beta-Si3N4 [P63/m], Re on Si's site, net spin 1 μB at charge -4 and 2 μB at charge -5, in a metastable form at charge -4 by DD-r2SCAN (remark: one charge is never the lowest (negative U); a lower electronic state was found; an unsure charge correction; such barriers missed their lab check, and real ones can be far lower) → E_b,n (classical, CC diagram, q = -4 before capture) 0.73 eV, non-radiative electron-capture barrier by Marcus theory, starting from charge state -4 0.75 eV
wurtzite GaN [P63mc], Ru on Ga's site, net spin 0 μB at charge +1 and 1 μB at charge 0 by hybrid DFT (HSE06) (remark: from an extrapolated curve; such barriers missed their lab check, and real ones can be far lower) → E_b,n (classical, CC diagram, q = +1 before capture) 0.01 eV
m-HfO2, F_{i}-H_{i}, spin-polarized, total moment 1 μB at charge state -1 and 0 μB at charge state -2, not the lowest-energy structure but a metastable one at charge state -2 by hybrid DFT (HSE06) (remark: one charge is never the lowest (negative U); the pair isn't bound at some charges; one charge would lose its carrier to a band; such barriers missed their lab check, and real ones can be far lower) → E_b,n (classical, CC diagram, q = -1 before capture) 0.21 eV, non-radiative electron-capture barrier by Marcus theory, starting from charge state -1 0.20 eV
InGaZnO4 [P2/m], Hf on In's site next to a vacancy of O, with its cations ordered, on the In site with 6 O neighbours at a mean 2.19 Å and the O site with 1 Ga + 3 In neighbours at a mean 2.15 Å, net spin 0 μB at charge +3 and 1 μB at charge +2 by hybrid DFT (HSE06) (remark: one charge is never the lowest (negative U); the pair isn't bound at some charges; such barriers missed their lab check, and real ones can be far lower) → classical hole capture barrier at charge +2 from the configuration coordinate diagram 0.65 eV
Si, point defect Nb_{Si}, spin magnetic moments of 1 and 2 μB in charge states 0 and -1, respectively by DD-r2SCAN (remark: such barriers missed their lab check, and real ones can be far lower) → E_b,n (classical, CC diagram, q = 0 before capture) 2.20 eV, non-radiative electron-capture barrier by Marcus theory, starting from charge state 0 2.25 eV, nonradiative hole capture barrier in the Marcus approximation, charge state -1 before capture 2.37 eV
4H-SiC [P6_3mc], Ti_{Si}-V_{C}, hk pair with h on the C sublattice and k on the Si sublattice, net magnetic moment 1 μB when the charge is -1 and 0 μB when it is -2 by HISS (remark: such barriers missed their lab check, and real ones can be far lower) → E_b,n (classical, CC diagram, q = -1 before capture) 0.14 eV, non-radiative electron-capture barrier by Marcus theory, starting from charge state -1 0.13 eV
α-quartz SiO2, point defect Ge_{Si}, spin magnetic moments of 0 and 1 μB in charge states 0 and -1, respectively by DD-r2SCAN (remark: the same atoms are lower as another defect; one vibration describes it poorly; from an extrapolated curve; such barriers missed their lab check, and real ones can be far lower) → E_b,n (classical, CC diagram, q = 0 before capture) 0.26 eV, non-radiative electron-capture barrier by Marcus theory, starting from charge state 0 0.21 eV